the (11-21)[1-100] symmetric tilt grain boundary in hcp Ti | DFT (PBEsol) (remark: the same calculation in r2SCAN missed its lab check; a lower structure may exist; may depend on the cell's size) | interfacial energy of the grain boundary: 0.273 J m⁻²